Simulation summary

## zinc-blende GaAs (F-43m), Ir on Ga's site
DD-RSH-CAM results
distance from the Ir atom to its nearest neighbour, As (charge -1): 2.36 Å
displacement of the Ir atom from the lattice site (charge -1): 0.19 Å
distance from the Ir atom to its nearest neighbour, As (charge -2): 2.35 Å
displacement of the Ir atom from the lattice site (charge -2): 0.24 Å

## zinc-blende aluminum arsenide (F-43m, #216), Ir incorporated on the Al sublattice (Ir(Al))
DD-RSH-CAM results
distance from the Ir atom to its nearest neighbour, As (charge +2): 2.37 Å
displacement of the Ir atom from the lattice site (charge +2): 0.06 Å
distance from the Ir atom to its nearest neighbour, As (charge 0): 2.38 Å
displacement of the Ir atom from the lattice site (charge 0): 0.24 Å
distance from the Ir atom to its nearest neighbour, As (charge -1): 2.43 Å
displacement of the Ir atom from the lattice site (charge -1): 0.02 Å